Computed values

Q: What does PBEsol on HSE06 geometries give for an As monovacancy adjacent to a Ga-on-As antisite in zinc-blende gallium arsenide [F-43m, No. 216] (charge 0, spin 1/2, about C1 symmetry, nucleus: As with 4 Ga at 2.45 to 2.50 Å, 4.12 Å from the atom with the most spin)?
A: The ⁷⁵As nuclear quadrupole coupling constant is 18.6 MHz and the net spin within the atom's Voronoi cell is 0.059 electrons.